Computed values

Within HSE06-D3(BJ)//r2SCAN+rVV10 with a ωB97M-V cluster correction, the etch step (*O)2SiF2 + H2(g) → (*O)SiHF2 + *OH (H2 breaking the Si-O back bond; once the site has reacted with 1 HF) on amorphous SiO2 surface with a coverage of 4.1 OH/nm² (at the Si that starts bonded to F at 1.57, F at 1.58, O at 1.60 and O at 1.61 Å, whose 1.61 Å bond breaks, 1.45 nm² cell) (remark: r2SCAN+rVV10 missed its lab check on barriers; one patch of a glass that a learned potential made; one site of one small amorphous model; the surface is metastable, as it has a lower form) is found to have an activation energy from the adsorbed state of 2.49 eV, a saddle-point energy relative to the separated-reactant asymptote of 2.44 eV and a reverse barrier of 1.70 eV.

Within r2SCAN with semicore states, an O atom (bonded to 2 Ga and 2 Zn at 1.90 to 2.06 Å) in amorphous indium gallium zinc oxide with an atomic ratio of In:Ga:Zn = 1:3:2 (defect-free, quenched sample 1) (remark: such values missed their lab check; a learned potential made the glass) is found to have a NQCC C_Q for ¹⁷O of 3.36 MHz.

Within HISS, a Si dangling bond (backed by three Si, a centre of the Pb family) near the interface of SiO2/Si(001) interface (model 2) (1.3 Å into the Si from interface 2) (remark: one site in one model; the same calculation in HSE06 failed its lab check) is found to have an E_t − E_v (0/-1), Si of 1.07 eV.

CGe3Y5 (space group P63/mcm) (r2SCAN structure) was studied in LAK, where its ρλ along the a axis at constant λ equals 73.1 ×10⁻¹⁶ Ω m², its ρ₀λ product along c (constant mean free path approximation) equals 14.6 ×10⁻¹⁶ Ω m² and its ρλ product (constant mean free path, from the direction-averaged conductivity) equals 31.3 ×10⁻¹⁶ Ω m².

Within r2SCAN+rVV10//rev-vdW-DF2, HCN* → CN* + H* on Al/Sc-terminated Al3Sc(111) (remark: not checked against measurements; the surface itself rearranges) is found to have a Δ_rE for separately adsorbed species of -0.06 eV.

the reaction Ga(SH)3(g) + e⁻ → Ga(SH)2(g) + SH⁻(g) was studied in B2GP-PLYP-D3(BJ)//ωB97X-D3(BJ) (remark: not checked against measurements), where its thermochemical threshold at 0 K equals 1.26 eV.

missing O atom with 2 H atoms added, near the boundary of amorphous Al2O3 on amorphous InGaZnO4 (2.4 Å into the amorphous InGaZnO4 from interface 1) was studied in HSE (remark: one site in one model; a nearby site is lower; a lower state of another sort isn't counted; a lower structure may be missing; not checked against measurements), where its passivation energy gain relative to 2 free H atoms (positive = bound), for charge +2 both with and without the added atoms equals 6.11 eV and its binding energy against dissociation into 2 free H atoms (positive = bound), at E_F = E_C of amorphous InGaZnO4 equals 6.11 eV.

An O atom (bonded to 1 Ga and 2 Zn; 2.84 Å from the defect) at an O vacancy holding one H (charge +1; as H on metal; the missing O was bonded to 3 Ga; nearest metals Ga at 1.7 Å, Ga at 2.7 Å, Zn at 3.2 Å, Ga at 3.3 Å and Zn at 3.5 Å) in amorphous indium gallium zinc oxide with an atomic ratio of In:Ga:Zn = 1:2:1 was studied in HSE06 on r2SCAN geometries (remark: such values missed their lab check; a learned potential made the glass), where its NQCC C_Q for ¹⁷O equals 4.46 MHz.

Within a collision-limit estimate on PBE0-D3(BJ), the gas-phase reaction AlMe3(CO) → AlMe3 + CO (remark: not checked against measurements; at the collision or kT/h limit) is found to have an upper-limit estimate of log10(k_∞ / s⁻¹) at T = 200 °C of 13.0.

a free-standing (110) film of 8 cation layers cut from monoclinic (P21/c) Hf0.5Zr0.5O2 (Hf and Zr in alternate planes, with 3 × (O replaced by 2 F) on each face per 38 Å² cell) was studied in r2SCAN+rVV10 (remark: not checked against measurements), where its mean bond length of F bound to 3 cations (inside the film) equals 2.20 Å and its mean Bader charge of F bound to 3 cations (inside the film) equals -0.78 e.

the reaction CH3C(CH)OH* → CH2C(CH)OH* + H* on Ru(0001) was studied in r2SCAN+rVV10//rev-vdW-DF2 (remark: the same calculation in rev-vdW-DF2 missed its lab check), where its forward barrier E_a,fwd, referenced to the adsorbed reactant equals 0.74 eV.

Within r2SCAN-D4/SMD//B3LYP-D4, the aqueous cleavage of the Si-Si bond of Si(GeH3)(SiH3)(OH)-SiH3 (a cluster model of SiGe) by HF2⁻ (3 further explicit waters, etchant at 1 mol/L, associative path) (remark: this method missed its lab check; no saddle was found, so a constrained structure stands in for it) is found to have a ΔG(separated reactants → TS2) for Si–Si bond cleavage at 25 °C of 70.4 kJ mol⁻¹.

Within r2SCAN on HSE06 geometries, interstitial H (H_i) in alpha-quartz germanium dioxide (charge 0, spin 1/2, about C1 symmetry, nucleus: O with 2 Ge at 1.74 to 1.82 Å, 1.82 Å from the atom with the most spin) (remark: this charge is never the stable one; the sign means little, as η is near 1) is found to have an e²qQ/h for ¹⁷O of 6.16 MHz.

the gas-phase reaction Cr(CO)5(PMe3) → Cr(CO)4(PMe3) + CO was studied in a collision-limit estimate on ωB97M(2)//PBE0-D3(BJ) (remark: not checked against measurements), where its upper-limit estimate of log10(k_∞ / s⁻¹) at T = 200 °C equals -3.4, its upper-limit estimate of log10(k_∞ / s⁻¹) at T = 300 °C equals 0.3 and its upper-limit estimate of log10(k_∞ / s⁻¹) at T = 400 °C equals 2.9.

Within r2SCAN ΔSCF on r2SCAN+rVV10 geometries, a Zr atom (in C6H18N3Zr; bonded to 3 N, and to 3 O of the surface) of reacted Zr(NMe2)4 (split into C6H18N3Zr (on O and Zr) and C2H6N (on Zr)) on bare monoclinic ZrO2(-111) (coverage 0.75 per nm²) (remark: not checked against measurements; other products may be lower; less sure for a transition metal in a compound) is found to have a core-level Zr 3d5/2 binding-energy shift (relative to Zr bonded to 4 N in gaseous Zr(NMe2)4) of 0.94 eV, an initial-state part of the Zr 3d5/2 shift (relative to Zr bonded to 4 N in gaseous Zr(NMe2)4) of 1.89 eV and a final-state (screening) part of the Zr 3d5/2 shift (relative to Zr bonded to 4 N in gaseous Zr(NMe2)4) of -0.95 eV.

Substitutional B on the Ga site paired with a missing Ga atom (BGa–VGa) in wurtzite gallium nitride (space group P63mc) (net spin 3 μB at charge 0 and 2 μB at charge -1, in a metastable form at charge -1) was studied in HSE (remark: the spin is unsure; such barriers missed their lab check, and real ones can be far lower), where its Marcus-theory energy barrier to hole capture, initial charge -1 equals 0.48 eV.

Within r2SCAN with half a core hole, an O atom (neighbours Ga at 1.84 Å (which has 4 O), Zn at 1.99 Å (4 O), Zn at 2.02 Å (4 O)) in amorphous In-Ga-Zn oxide (In:Ga:Zn = 1:1:4) (defect-free, quenched sample 1, 1 eV broadening, energy scale calibrated to ZnO's measured peak) (remark: such values missed their lab check; a learned potential made the glass) is found to have an O K-edge onset energy (σ = 0.25 Mb) of 531.74 eV, a center of mass of the O K-edge XAS spectrum between 528 and 548 eV of 538.98 eV, an energy of the 1st of 4 peaks in the oxygen K-edge X-ray absorption spectrum of 534.3 eV, an O K-edge NEXAFS peak energy (2nd peak out of 4) of 536.9 eV, an O K-edge XANES peak position (peak 3 of 4) of 538.9 eV and an energy of the 4th of 4 peaks in the oxygen K-edge X-ray absorption spectrum of 542.8 eV.

A Si atom (in Cl3Si; bonded to 3 Cl, and to Ni of the surface) of reacted SiCl4 (split into Cl3Si (on Al and Ni) and Cl (on Al and Ni)) on NiAl(110) (clean surface) (coverage 1.08 per nm²) was studied in RPBE ΔSCF on r2SCAN+rVV10 geometries (remark: not checked against measurements; other products may be lower), where its silicon 2p3/2 core-electron binding energy shift (ΔCEBE) from Si bonded to 4 Cl in gaseous SiCl4, after addition of the work function of the surface without adsorbate equals -3.76 eV.

Within r2SCAN+rVV10//rev-vdW-DF2, surface decomposition of CH3NCCH2* to CH2CNCH2* + H* on the Al termination of RuAl(100) (remark: not checked against measurements) is found to have a Δ_rE for separately adsorbed species of 0.41 eV.

The reaction AsH3(g) → AsH2* + H* (dissociative adsorption) at two bonded surface atoms (bare Ge and bare Ge) on H-covered Ge(110) surface, apart from the reacting sites (1.36 nm² cell) was studied in HSE06-D3(BJ)//r2SCAN+rVV10 (remark: r2SCAN+rVV10 missed its lab check on barriers), where its activation energy from the adsorbed state equals 0.75 eV, its ΔE_TS with reactants at infinite separation as reference equals -0.10 eV and its reverse barrier equals 1.87 eV.

Within r²SCAN, a Ga atom (bonded to 4 O; 3.12 Å from the defect) at interstitial H (charge -1; as a hydroxyl; nearest metals Zn at 2.3 Å, Ga at 2.3 Å, Ga at 2.5 Å, Ga at 2.6 Å and Zn at 2.9 Å) in amorphous form of InGaZnO4 (remark: not checked against measurements; a learned potential made the glass; it may ionize in a larger cell; metals trap two of the electrons, and in HSE06 such forms are almost never as stable as charge +1; without the cell's charged background, about 0.2 eV higher per unit of positive charge; with the core hole its sign may differ) is found to have a ΔE_B(Ga 1s, initial state) with respect to the pristine-film Ga average of -0.07 eV and a defect-induced initial-state shift in the Ga 1s binding energy of the same atom of -0.02 eV.

Within r2SCAN+rVV10, wurtzite ZnO with Na on 4.17% of the cation sites and Y on 4.17% of the cation sites (stress-free, one quasi-random Zn44Na2Y2O48 cell) (remark: not checked against measurements) is found to have an a lattice parameter of 3.266 Å and a c lattice parameter of 5.198 Å.

Within r²SCAN, an unsupported (101) film with a thickness of 1.19 nm, made of tungsten disilicide (space group I4/mmm) (12 atomic layers, both faces Si-terminated and cut 0.99 Å above the next W layer, 300 K, current along [010], by projection on atomic spheres) is found to have a fraction of the ballistic conductance carried by layer 1 from the top (Si) of 3.9 %, a fraction of the ballistic conductance carried by layer 2 from the top (W) of 24.6 %, a fraction of the ballistic conductance carried by layer 3 from the top (Si) of 1.0 %, a fraction of the ballistic conductance carried by layer 4 from the top (Si) of 1.7 %, a fraction of the ballistic conductance carried by layer 5 from the top (W) of 17.6 % and a fraction of the ballistic conductance carried by layer 6 from the top (Si) of 1.3 %.

MoCl4(ads) → MoCl3(ads) + Cl(ads) on Mo(110) at an O precoverage of 6.2 nm⁻² (1.12 nm² cell) was studied in rev-vdW-DF2 (remark: this method missed its lab check on clean surfaces' barriers; the layer rearranges into a higher form than its reference, and a lower one may exist), where its transition-state energy referenced to the vapor-phase reactant equals -4.29 eV and its transition-state energy relative to that on the clean surface, both referenced to the gas phase equals 1.29 eV.